First-principles data

We ran ωB97M-V without VV10//ωB97X-D3(BJ) on gaseous AlCl(NEtMe) (name: chloro(ethylmethylamido)aluminium) (remark: not checked against measurements) and found that its mean electronic polarisability at zero frequency is 14.1 Å³.
When gaseous Se(OH)(OMe) (name: hydroxo(methoxo)selenium) is calculated with ωB97M-V without VV10//ωB97X-D3(BJ) (remark: not checked against measurements), the mean electronic polarisability at zero frequency is 7.60 Å³.
When gaseous AlH3(py) (name: trihydrido(pyridine)aluminium) is calculated with ωB97M-V without VV10//ωB97X-D3(BJ) (remark: not checked against measurements), the mean electronic polarisability at zero frequency is 14.4 Å³.
When gaseous Hf(MeCp)2Me(OMe) (name: methoxo(methyl)bis(methylcyclopentadienyl)hafnium) is calculated with ωB97M-V without VV10//ωB97X-D3(BJ) (remark: not checked against measurements), the mean electronic polarisability at zero frequency is 28.8 Å³.
We ran ωB97M-V without VV10//ωB97X-D3(BJ) on gaseous SiCl(NHMe) (name: chloro(methylamido)silicon) (remark: not checked against measurements) and found that its mean electronic polarisability at zero frequency is 10.0 Å³.
When gaseous Al(vinyl)2 (name: divinylaluminium) is calculated with ωB97M-V without VV10//ωB97X-D3(BJ) (remark: not checked against measurements), the mean electronic polarisability at zero frequency is 13.6 Å³.
We ran ωB97M-V without VV10//ωB97X-D3(BJ) on gaseous SnH2Et2 (name: diethyldihydridotin) (remark: not checked against measurements) and found that its mean electronic polarisability at zero frequency is 13.8 Å³.
We ran ωB97M-V without VV10//ωB97X-D3(BJ) on gaseous Zr(MeCp)2Me(OMe) (name: methoxo(methyl)bis(methylcyclopentadienyl)zirconium) (remark: not checked against measurements) and found that its mean electronic polarisability at zero frequency is 29.2 Å³.
We ran ωB97M-V without VV10//ωB97X-D3(BJ) on gaseous Sb(NMe2)2 (name: bis(dimethylamido)antimony) (remark: not checked against measurements) and found that its mean electronic polarisability at zero frequency is 17.7 Å³.
We ran ωB97M-V without VV10//ωB97X-D3(BJ) on gaseous ZrF2(NH2) (name: amidodifluorozirconium) (remark: not checked against measurements) and found that its mean electronic polarisability at zero frequency is 8.65 Å³.
We ran ωB97M-V without VV10//ωB97X-D3(BJ) on gaseous BI2 (name: boron diiodide) (remark: not checked against measurements) and found that its mean electronic polarisability at zero frequency is 13.1 Å³.
We ran ωB97M-V without VV10//ωB97X-D3(BJ) on gaseous GaHEt (name: ethylhydridogallium) (remark: not checked against measurements) and found that its mean electronic polarisability at zero frequency is 9.80 Å³.